First-principles data

formula & system & theory & remark & thermodynamically stable charge state for all Fermi levels in the Al$_{0.25}$Ga$_{0.75}$N gap [e] \\
\hline
an N dangling bond (backed by two Al and one Ga) with O in place of the N near the interface of Si3N4 on the polar faces of Al0.25Ga0.75N & 1.0 Å into the Al0.25Ga0.75N from interface 2, the N face, (000-1), of Al0.25Ga0.75N against Si3N4 & r2SCAN & one site in one model; shallow levels aren't counted & 0.00 \\